* Mn2Co3Pt2Ni [I-4m2, No. 119]: GGA-PBEsol formation energy per atom -0.07 eV per atom
* Mg3Pd4Al [I4/mmm, No. 139]: BLYP (remark: doubtful: it includes the strain energy of another functional's geometry) formation energy per atom -0.83 eV per atom
* La3RhZn3Sn2 [P-62m, No. 189]: BLYP (remark: doubtful: it includes the strain energy of another functional's geometry) formation energy per atom -0.58 eV per atom
* Zn2PbSe4 [I-42m, No. 121]: MS1 formation energy per atom -0.41 eV per atom
* AuAg5Sn6 [P-3m1, No. 164]: LDA formation energy per atom -0.07 eV per atom
* Nb4Ru5Ag [C2/m]: LDA (remark: doubtful: it includes the strain energy of another functional's geometry) formation energy per atom -0.08 eV per atom
* MoWCo3 [Cc, No. 9]: GAM (remark: doubtful: it includes the strain energy of another functional's geometry) formation energy per atom 0.34 eV per atom
* Zn2HgSe2Te [Cm, No. 8]: GGA-PBEsol formation energy per atom -0.44 eV per atom
* Sc2SbSe [R-3m, No. 166]: LAK (remark: doubtful: it includes the strain energy of another functional's geometry) formation energy per atom -1.25 eV per atom
* Bi2SnGeSb2Te8 [Pm]: rev-vdW-DF2 formation energy per atom -0.18 eV per atom
* In5GaAs4Sb2 [Pmm2, No. 25]: PBEsol+D3(BJ) (remark: doubtful: it includes the strain energy of another functional's geometry) formation energy per atom -0.07 eV per atom
* BaSrY2O5 [P-1, No. 2], P-1 site ordering, fraction of unlike pairs = 100%: TM (remark: doubtful: it includes the strain energy of another functional's geometry) formation energy per atom -3.23 eV per atom